- Cl on the Si sublattice at the Σ3 (112)[1-10] symmetric tilt GB of CaF2-type CoSi2, one solute atom per 1.04 nm²: RPBE (remark: not checked against measurements) energy of the solute at its most stable segregation site minus that on a substitutional site in bulk CoSi2 -0.99 eV
- gaseous Cu(acac)(PH3), name: (acetylacetonato)(phosphine)copper: binary-encounter-Bethe (BEB) theory on G0W0 levels//ωB97X-D3(BJ) (remark: not checked against measurements) peak electron-impact TICS 25.0 Å², peak position of the electron-impact ionization cross section 83 eV